Computed values

According to r2SCAN+rVV10, an epitaxial Ru monolayer with the in-plane lattice constant of its Mo(110) substrate (remark: the added element's arrangement is assumed) has a d-band centre of top-layer Ru relative to the Fermi level of -1.28 eV.